DFT results

[GGA-PBEsol] La4YLiS8 in No. 82 (remark: doubtful: the cell and its end members may not have kept one structure): ΔH_mix relative to La5LiS8 (I-4) and Y5LiS8 (I-4) = 2.614 meV per atom